Formula  System  Functional  Remark  Hf···O separation of the attacked centre and the leaving atom [Å]  Hf–S distance (attacked atom to the molecule's S) [Å]  Separation of the migrating hydrogen from the molecule-derived sulfur [Å]  Separation between the departing oxygen and the hydrogen being transferred [Å]
amorphous HfSiO4  reaction Hf-O + H2S → Hf-SH + H-O of one molecule with one Hf-O bond, at one 2.07 Å bond picked as typical, with the attacked Hf bonded to 6 O, and the leaving O to 1 Si and 2 Hf at angles of 100° and 141° to the bond, with the molecule beside it, before it reacts  r2SCAN+rVV10  a learned potential made the glass  2.06  2.91  1.33  4.11